DFT-r2SCAN predicts that NbCuGe [P4/nmm, No. 129] has an average imaginary part of the interband relative permittivity (800–2500 nm) of 41.

DFT-r2SCAN gives Sc5CuIn4 [P4/mmm, No. 123] an average imaginary part of the interband relative permittivity (800–2500 nm) of 26.